Computed values

Calculations on CsInP₂S₆ (Imm2) with DFT (PBE) (remark: doubtful) yield a reciprocal of the direction-averaged inverse hole effective mass of 0.951 m_e.